Simulation summary

Task: estimate the r²SCAN result for Hf3CPN in #164.
Answer: reflectance (450 nm) 42 %, reflectance (550 nm) 52 %, reflectance (633 nm) 64 % and reflectance (650 nm) 66 %

Q: What does r²SCAN give for Al2Ga2Zn5 in #74?
A: The reflectance (450 nm) is 86 %, the reflectance (550 nm) is 85 %, the reflectance (633 nm) is 84 % and the reflectance (650 nm) is 84 %.

Task: estimate the r²SCAN result for Zn4LaCa3 in #123.
Answer: reflectance (450 nm) 57 %, reflectance (550 nm) 59 %, reflectance (633 nm) 57 % and reflectance (650 nm) 59 %

Task: estimate the r²SCAN result for Ti2Mo3Si4 in P21/c.
Answer: reflectance (450 nm) 46 %, reflectance (550 nm) 47 %, reflectance (633 nm) 50 % and reflectance (650 nm) 51 %

Q: What does r²SCAN give for ScO in #59?
A: The reflectance (450 nm) is 15 %, the reflectance (550 nm) is 20 %, the reflectance (633 nm) is 33 % and the reflectance (650 nm) is 36 %.

Task: estimate the r²SCAN result for In6Pd4Ca in #121.
Answer: reflectance (450 nm) 59 %, reflectance (550 nm) 59 %, reflectance (633 nm) 54 % and reflectance (650 nm) 54 %

Task: estimate the r²SCAN result for Al2In2IrCa in #51.
Answer: reflectance (450 nm) 61 %, reflectance (550 nm) 57 %, reflectance (633 nm) 54 % and reflectance (650 nm) 53 %

Q: What does r²SCAN give for Zn9Ni2Y3 in #71?
A: The reflectance (450 nm) is 57 %, the reflectance (550 nm) is 56 %, the reflectance (633 nm) is 63 % and the reflectance (650 nm) is 64 %.